LDA on r2SCAN+rVV10 geometries predicts that a freestanding (111)-oriented monoclinic Hf₀.₅Zr₀.₅O₂ (P21/c) thin film with a thickness of 6 cation layers (Hf and Zr in alternate planes, bare, doped with 1 Ti for Hf per 49 Å² cell, dopants in the second cation layer) (remark: the same calculation in r2SCAN+rVV10 missed its lab check) has an energy of Ti segregation from the film's central layers (negative if exothermic) of -0.148 eV per Ti.

LDA on r2SCAN+rVV10 geometries gives a free-standing (111) film of 6 cation layers cut from polar orthorhombic (Pca21) HfO2 (polar axis c, with 1 × (OH⁻ added on the positive face and H⁺ added on the negative face), doped with 1 Ti for Hf per 45 Å² cell, dopants in the outermost cation layer at the polarization's positive face) (remark: the same calculation in r2SCAN+rVV10 missed its lab check) an energy of Ti segregation from the film's central layers (negative if exothermic) of -0.350 eV per Ti.